Crystal & Space group & Method & Result \\
\hline
triclinic As2 Ba1 Cd1 O7 & No. 2 & r2SCAN meta-GGA & r2SCAN gap without the coupling 3.48 eV \\
tetragonal F5 Pb1 V1 & No. 87 & r2SCAN+U & volume 14.3 Å³/atom \\
monoclinic Ba5 Ga1 I5 & No. 12 & r2SCAN+rVV10 & bulk modulus 14 GPa \\
orthorhombic Co3 Ge8 La4 & No. 25 & r2SCAN meta-GGA & nearest neighbours (Co–Ge) 2.32 Å; nearest neighbours (Ge–Ge) 2.58 Å; nearest neighbours (La–Ge) 3.16 Å \\
Ba6Y3Cu9O20 & Pmmm & r2SCAN meta-GGA & electrons per atom (filled shells, O 2p) 5.2; band centre from the Fermi level (filled shells, O 2p) -2.85 eV \\
rhombohedral Ca1 Co1 F6 & No. 148 & r2SCAN+U & elastic constant (C11) 42.6 GPa; elastic constant (C12) -0.6 GPa; elastic constant (C13) 19.4 GPa; elastic constant (C33) 61.0 GPa; elastic constant (C44) 35.3 GPa; elastic constant (C14) -16.5 GPa \\
monoclinic Ag3 Mg9 Y1 & No. 12 & r2SCAN meta-GGA & nearest neighbours (Ag–Ag) 2.81 Å; nearest neighbours (Mg–Ag) 2.81 Å; nearest neighbours (Y–Mg) 3.42 Å \\
Ti & P6/mmm & r2SCAN meta-GGA & permittivity at 633 nm (ε1) 1.3; permittivity at 633 nm (ε2) 30 \\